the gas-phase dissociative ionization e⁻ + MoCl2(CO)2 → MoCl(CO)2 + Cl⁺ + 2 e⁻ was studied in PBE0-D3(BJ)//ωB97X-D3(BJ) (remark: not checked against measurements; a ground state's spin is unsure), where its minimum energy thermochemically required for the reaction at 0 K equals 16.99 eV.
electron-impact cracking of SiFCl2I gas to SiFClI⁺ + Cl + 2e⁻ was studied in r2SCAN-D4//ωB97X-D3(BJ) (remark: not checked against measurements), where its minimum energy thermochemically required for the reaction at 0 K equals 12.48 eV.
the gas-phase dissociative ionization e⁻ + SiMe3(vinyl) → SiMe3 + C2H3⁺ + 2 e⁻ was studied in CCSD(T)//ωB97X-D3(BJ) (remark: not checked against measurements), where its minimum energy thermochemically required for the reaction at 0 K equals 12.92 eV.
Within B2GP-PLYP-D3(BJ)//ωB97X-D3(BJ), the gas-phase DEA reaction POI2 + e⁻ → PI2 + O⁻ (remark: not checked against measurements) is found to have a minimum energy thermochemically required for the reaction at 0 K of 3.45 eV.
Within PBE0-D3(BJ)//ωB97X-D3(BJ), the gas-phase ion-pair formation e⁻ + Mo(NtBu)2Cl → Mo(NtBu)Cl⁻ + NtBu⁺ (rearranged) + e⁻ (remark: not checked against measurements) is found to have a minimum energy thermochemically required for the reaction at 0 K of 9.19 eV.
Within r2SCAN-D4//ωB97X-D3(BJ), the gas-phase dissociative ionization e⁻ + Mo(NtBu)H2 → Mo(NtBu)H + H⁺ + 2 e⁻ (remark: not checked against measurements) is found to have a minimum energy thermochemically required for the reaction at 0 K of 16.35 eV.
the gas-phase dissociative electron attachment e⁻ + InCl2(OMe) → InCl2 + OCH3⁻ was studied in ωB97M-V//ωB97X-D3(BJ) (remark: not checked against measurements), where its minimum energy thermochemically required for the reaction at 0 K equals 1.38 eV.
Within r2SCAN-D4//ωB97X-D3(BJ), the gas-phase dissociative electron attachment e⁻ + GaMe2(NEt2) → GaMe2⁻ + NEt2 (remark: not checked against measurements) is found to have a minimum energy thermochemically required for the reaction at 0 K of 2.25 eV.
Within PBE0-D3(BJ)//ωB97X-D3(BJ), the gas-phase dissociative ionization e⁻ + Nb(NH2)4 → Nb(NH2)3 + NH2⁺ + 2 e⁻ (remark: not checked against measurements) is found to have a minimum energy thermochemically required for the reaction at 0 K of 14.97 eV.
Within CCSD(T)//ωB97X-D3(BJ), H atom elimination from AcOH upon gas-phase electron capture to leave the CH2C(O)OH⁻ anion (parent molecule: acetic acid) (remark: not checked against measurements) is found to have a minimum energy thermochemically required for the reaction at 0 K of 2.44 eV.
Within PBE0-D3(BJ)//ωB97X-D3(BJ), the gas-phase ion-pair formation e⁻ + NiCl2(py) → NiCl2⁻ + pyridine⁺ + e⁻ (py: pyridine) (remark: not checked against measurements) is found to have a minimum energy thermochemically required for the reaction at 0 K of 7.51 eV.
the gas-phase ion-pair formation e⁻ + Mo(CO)5(N2) → Mo(CO)4(N2)⁻ + CO⁺ + e⁻ was studied in r2SCAN-D4//ωB97X-D3(BJ) (remark: not checked against measurements), where its minimum energy thermochemically required for the reaction at 0 K equals 13.53 eV.
the gas-phase dissociative electron attachment e⁻ + In(Me-amd) → In + Me-amd⁻ (Me-amd: N,N'-dimethylacetamidinato) was studied in CCSD(T)//ωB97X-D3(BJ) (remark: not checked against measurements), where its minimum energy thermochemically required for the reaction at 0 K equals 1.55 eV.
the gas-phase dissociative ionization e⁻ + VCl3(OEt) → VCl3 + OEt⁺ (rearranged) + 2 e⁻ was studied in PBE0-D3(BJ)//ωB97X-D3(BJ) (remark: not checked against measurements), where its minimum energy thermochemically required for the reaction at 0 K equals 9.54 eV.
Within PBE0-D3(BJ)//ωB97X-D3(BJ), the gas-phase dissociative ionization e⁻ + BF(NH2) → B(NH2)⁺ + F + 2 e⁻ (remark: not checked against measurements) is found to have a minimum energy thermochemically required for the reaction at 0 K of 14.54 eV.
Within PBE0-D3(BJ)//ωB97X-D3(BJ), the gas-phase DEA reaction IrHCl + e⁻ → IrCl + H⁻ (remark: not checked against measurements) is found to have a minimum energy thermochemically required for the reaction at 0 K of 2.27 eV.
the EI fragmentation Ni(CO)(N2) + e⁻ → [N2]⁺ + Ni(CO) + 2e⁻ (gas phase) was studied in CCSD(T)//ωB97X-D3(BJ) (remark: not checked against measurements; some of this molecule's thresholds have a large triples correction), where its minimum energy thermochemically required for the reaction at 0 K equals 16.71 eV.
Within B2GP-PLYP-D3(BJ)//ωB97X-D3(BJ), the gas-phase ion-pair formation e⁻ + GeMe3(CF3) → GeMe3⁺ + CF3⁻ + e⁻ (remark: not checked against measurements) is found to have a minimum energy thermochemically required for the reaction at 0 K of 8.12 eV.
Within r2SCAN-D4//ωB97X-D3(BJ), the gas-phase dissociative electron attachment e⁻ + SiF2(NHtBu) → SiF2 + NHtBu⁻ (remark: not checked against measurements) is found to have a minimum energy thermochemically required for the reaction at 0 K of 1.86 eV.
the gas-phase ion-pair formation e⁻ + TiF(NMe2) → Ti(NMe2)⁺ + F⁻ + e⁻ was studied in PBE0-D3(BJ)//ωB97X-D3(BJ) (remark: not checked against measurements), where its minimum energy thermochemically required for the reaction at 0 K equals 9.05 eV.
Within CCSD(T)//ωB97X-D3(BJ), the formation of the MoCl2Br⁺/Cl⁻ ion pair in electron collisions with free MoCl3Br molecules (remark: not checked against measurements; some of this molecule's thresholds have a large triples correction) is found to have a minimum energy thermochemically required for the reaction at 0 K of 8.69 eV.
the gas-phase dissociative ionization e⁻ + SnMe2(CF3) → SnMe(CF3)⁺ + CH3 + 2 e⁻ was studied in ωB97M-V//ωB97X-D3(BJ) (remark: not checked against measurements), where its minimum energy thermochemically required for the reaction at 0 K equals 10.17 eV.
Within B2GP-PLYP-D3(BJ)//ωB97X-D3(BJ), e + BCl3(pyridine) → BCl2(pyridine) + Cl⁻ (dissociative attachment, gas phase) (py: pyridine) (remark: not checked against measurements) is found to have a minimum energy thermochemically required for the reaction at 0 K of 0.28 eV.
F⁺ fragment ion production via e⁻ + RhF(OH) → Rh(OH) + F⁺ + 2e⁻ in the gas phase was studied in CCSD(T)//ωB97X-D3(BJ) (remark: not checked against measurements), where its minimum energy thermochemically required for the reaction at 0 K equals 21.76 eV.